| compound | space group | case | functional | remark | result | measured |
|---|---|---|---|---|---|---|
| δ-molybdenum mononitride | P63mc, No. 186 | point defect N_i×, 32-atom cell, Mo-rich | PET-MAD-S 1.6 (machine-learned potential) | - | defect formation energy 7.9 eV | - |
| Ge2Sc2Se2Te3(010) slab | Cm, No. 8 | 5.7 Å film | HSE06 | - | computed band gap 1.9 eV | - |
| NiPS4 | C2/m | - | rVV10 | - | volume 19 Å³/atom | - |
| Ti3HfCN3 | R3m, No. 160 | point defect V_N× (site 3 of 3), under +4.5% of biaxial strain in the (0001) plane, 32-atom cell | r²SCAN | - | density of states within about 0.4 eV of the Fermi level 0.369 states/eV per atom | - |
| Pt2Pb7Sn | Cm, No. 8 | point defect Sb_Pb (site 5 of 5), 14.3% Sb | PBEsol | - | density of states within about 0.4 eV of the Fermi level 0.498 states/eV per atom | - |
| chalcopyrite silver gallium sulfide(110) slab | - | 4.1 Å film | PBE | - | computed band gap 2.4 eV | bulk AgGaS2 (chalcopyrite, I-42d): band gap = 2.64 eV (298 K, direct) |
| InGa2AlO6 | R3, No. 146 | point defect V_Al×, 40-atom cell, from the pure elements | PBEsol | - | defect formation energy 12.7 eV | - |
| PtPdSe4(010) slab | P21/c, No. 14 | 8.7 Å film | PBEsol | - | surface energy 0.4 J/m2 | - |
| Ga2TeSe | P63mc, No. 186 | - | PET-MAD-S 1.6+D3(BJ) (machine-learned potential) | - | volume 27 Å³/atom | - |
| Mg2GeSiO6 | R3, No. 146 | point defect V_Ge×, 40-atom cell, from the pure elements | LDA | doubtful: it includes the strain energy of another functional's geometry | defect formation energy 11.2 eV | - |
| Ge2STe(010) slab | Cm, No. 8 | 8.0 Å film | PBE0@PBE | - | computed band gap 1.8 eV | - |
| MgZn5S4Te2 | P3m1, No. 156 | point defect V_Zn× (site 4 of 5), 36-atom cell | PBEsol | - | mean outward shift of the defect site's first shell of neighbours -0.249 Å; largest shift of a host atom 0.295 Å | - |